Compound & System & Method & Remark & Surface energy [J/m²] \\
\hline
the (001) surface of polar orthorhombic (Pca21) ZrO2 & polar axis c, with water at a chemical potential of -1.0 eV from a free molecule's energy at 0 K, lowest termination found, mean of both sides, with H⁺ taken off on the polarization's positive face and H⁺ added on its negative one & r2SCAN+rVV10 & this method missed its lab check & 1.01 \\
monoclinic HfO$_{2}$ (P21/c) (100) surface & with water at a chemical potential of -1.0 eV from a free molecule's energy at 0 K, lowest termination found & r2SCAN+rVV10 & this method missed its lab check & 1.09 \\
(100) surface of anatase (I41/amd) TiO2 & bare, lowest termination found & r2SCAN+rVV10 & not checked against measurements & 0.98 \\
(011) surface of antipolar orthorhombic (Pbca) Hf0.5Zr0.5O2 & long axis a, bare, lowest termination found & r2SCAN+rVV10 & not checked against measurements & 2.06 \\